{"formula": "a bilayer of HfSSe (Se-Hf-S from the bottom) on HfS2 sliding from AbC AbC to AbC BcA stacking", "case": "sites lettered from the bottom, anions in capitals, strained to a common lattice", "xc": "r2SCAN+rVV10", "remark": "not checked against measurements", "interlayer binding energy (in AbC AbC stacking) [meV/Å²]": 17.38, "sliding barrier (out of AbC AbC stacking) [meV per unit cell]": 24.89, "sliding barrier per area (out of AbC AbC stacking) [meV/Å²]": 2.150, "sliding barrier (out of AbC BcA stacking) [meV per unit cell]": 4.67, "peak interlayer shear stress (out of AbC AbC stacking) [MPa]": 427}
{"formula": "stack of MoS2, MoS2 and WS2 (bottom to top) in AbA BaB CbC stacking", "case": "stacking written from the bottom layer up, anion sites capitalized, lattice mismatch fully accommodated by strain", "xc": "rev-vdW-DF2", "remark": "not checked against measurements; this method probably binds layers somewhat too strongly", "interlayer binding energy (per interface) [meV/Å²]": 22.69}